Within r²SCAN with HSE06's shift, non-crystalline Ge8Si21Te52Se19 (at.%) (remark: a learned potential made the glass; this method failed a lab check: Tauc gap, between like materials) is found to have a calculated Tauc gap of 0.853 eV.
non-crystalline Sb38Te34Se28 (at.%) was studied in r²SCAN with HSE06's shift (remark: a learned potential made the glass; this method failed a lab check: Tauc gap, between like materials), where its calculated Tauc gap equals 0.971 eV.
non-crystalline (SiO2)0.864(Al2O3)0.091(B2O3)0.045 was studied in r²SCAN with HSE06's shift (remark: a learned potential made the glass), where its calculated Tauc gap equals 7.191 eV and its refractive index at 633 nm equals 1.477.
Within r²SCAN with HSE06's shift, non-crystalline Ge41Sb23Se36 (at.%) (remark: a learned potential made the glass; this method failed a lab check: Tauc gap, between like materials) is found to have a calculated Tauc gap of 0.351 eV.